Mn4O8Zn in R-3m by r2SCAN+U => mean on-site interatomic force constant (IFC) for Zn 123 N/m, mean on-site interatomic force constant (IFC) for Mn 360 N/m, mean on-site interatomic force constant (IFC) for O 211 N/m
Ca6FeN5 in P6_3/mcm by r2SCAN => mean on-site interatomic force constant (IFC) for Ca 120 N/m, mean on-site interatomic force constant (IFC) for Fe 381 N/m, mean on-site interatomic force constant (IFC) for N 145 N/m
Br6LiRhTl2 in P-3m1 by r2SCAN+rVV10 => mean on-site interatomic force constant (IFC) for Li 28 N/m, mean on-site interatomic force constant (IFC) for Tl 14 N/m, mean on-site interatomic force constant (IFC) for Rh 274 N/m, mean on-site interatomic force constant (IFC) for Br 71 N/m
D024 HfPd3 in P6_3/mmc by r2SCAN => mean on-site interatomic force constant (IFC) for Hf 136 N/m, mean on-site interatomic force constant (IFC) for Pd 147 N/m
CoSc2Si2 in C2/m by r2SCAN => mean on-site interatomic force constant (IFC) for Sc 125 N/m, mean on-site interatomic force constant (IFC) for Co 160 N/m, mean on-site interatomic force constant (IFC) for Si 169 N/m
Ag2BaS4Zr in I222 by r2SCAN+rVV10 => mean on-site interatomic force constant (IFC) for Ag 64 N/m, mean on-site interatomic force constant (IFC) for Ba 56 N/m, mean on-site interatomic force constant (IFC) for Zr 262 N/m, mean on-site interatomic force constant (IFC) for S 114 N/m
Gd3O12Sc5 in Ia-3d by r2SCAN => mean on-site interatomic force constant (IFC) for Gd 174 N/m, mean on-site interatomic force constant (IFC) for Sc 324 N/m, mean on-site interatomic force constant (IFC) for O 180 N/m
La4Ti3O12 in R-3 by r2SCAN => mean on-site interatomic force constant (IFC) for La 175 N/m, mean on-site interatomic force constant (IFC) for Ti 357 N/m, mean on-site interatomic force constant (IFC) for O 173 N/m
AlInO6W in P-31c by r2SCAN => mean on-site interatomic force constant (IFC) for In 215 N/m, mean on-site interatomic force constant (IFC) for Al 305 N/m, mean on-site interatomic force constant (IFC) for W 639 N/m, mean on-site interatomic force constant (IFC) for O 256 N/m
AgScTe2 in P-3m1 by r2SCAN+rVV10 => mean on-site interatomic force constant (IFC) for Ag 27 N/m, mean on-site interatomic force constant (IFC) for Sc 85 N/m, mean on-site interatomic force constant (IFC) for Te 90 N/m
BrCsI2 in Pnma by r2SCAN+rVV10 => mean on-site interatomic force constant (IFC) for Cs 25 N/m, mean on-site interatomic force constant (IFC) for I 56 N/m, mean on-site interatomic force constant (IFC) for Br 37 N/m
monoclinic AlGaO3 by r2SCAN => mean on-site interatomic force constant (IFC) for Ga 396 N/m, mean on-site interatomic force constant (IFC) for Al 305 N/m, mean on-site interatomic force constant (IFC) for O 289 N/m
Rh3S4V in P-43m by r2SCAN => mean on-site interatomic force constant (IFC) for Rh 168 N/m, mean on-site interatomic force constant (IFC) for V 359 N/m, mean on-site interatomic force constant (IFC) for S 183 N/m
BaF8Sr3 in Pm-3m by r2SCAN => mean on-site interatomic force constant (IFC) for Ba 143 N/m, mean on-site interatomic force constant (IFC) for Sr 122 N/m, mean on-site interatomic force constant (IFC) for F 69 N/m
Ba6S5Se in C2/m by r2SCAN+rVV10 => mean on-site interatomic force constant (IFC) for Ba 72 N/m, mean on-site interatomic force constant (IFC) for Se 67 N/m, mean on-site interatomic force constant (IFC) for S 60 N/m
H5KO8P2 in P2_1/c by r2SCAN => mean on-site interatomic force constant (IFC) for K 34 N/m, mean on-site interatomic force constant (IFC) for H 183 N/m, mean on-site interatomic force constant (IFC) for P 1066 N/m, mean on-site interatomic force constant (IFC) for O 421 N/m
Ag2BaMnS4 in I222 by r2SCAN => mean on-site interatomic force constant (IFC) for Ag 59 N/m, mean on-site interatomic force constant (IFC) for Ba 61 N/m, mean on-site interatomic force constant (IFC) for Mn 170 N/m, mean on-site interatomic force constant (IFC) for S 88 N/m
Rb2Gd4Cu4S9 in C2/m by r2SCAN => mean on-site interatomic force constant (IFC) for Rb 40 N/m, mean on-site interatomic force constant (IFC) for Gd 135 N/m, mean on-site interatomic force constant (IFC) for Cu 48 N/m, mean on-site interatomic force constant (IFC) for S 111 N/m
CoFe15 in Pm-3m by r2SCAN => mean on-site interatomic force constant (IFC) for Fe 171 N/m, mean on-site interatomic force constant (IFC) for Co 183 N/m
Ru2Si2Y in I4/mmm by r2SCAN => mean on-site interatomic force constant (IFC) for Y 86 N/m, mean on-site interatomic force constant (IFC) for Ru 270 N/m, mean on-site interatomic force constant (IFC) for Si 208 N/m
NaZn(CO3)(OH) in Pc by r2SCAN => mean on-site interatomic force constant (IFC) for Na 43 N/m, mean on-site interatomic force constant (IFC) for Zn 198 N/m, mean on-site interatomic force constant (IFC) for H 247 N/m, mean on-site interatomic force constant (IFC) for C 891 N/m, mean on-site interatomic force constant (IFC) for O 391 N/m
Al3CuLa in I4mm by r2SCAN => mean on-site interatomic force constant (IFC) for La 114 N/m, mean on-site interatomic force constant (IFC) for Cu 107 N/m, mean on-site interatomic force constant (IFC) for Al 104 N/m
Be2O4Si in R-3 by r2SCAN => mean on-site interatomic force constant (IFC) for Be 256 N/m, mean on-site interatomic force constant (IFC) for Si 761 N/m, mean on-site interatomic force constant (IFC) for O 366 N/m
IrNaO6Sm2 in P2_1/c by r2SCAN => mean on-site interatomic force constant (IFC) for Na 106 N/m, mean on-site interatomic force constant (IFC) for Sm 186 N/m, mean on-site interatomic force constant (IFC) for Ir 689 N/m, mean on-site interatomic force constant (IFC) for O 187 N/m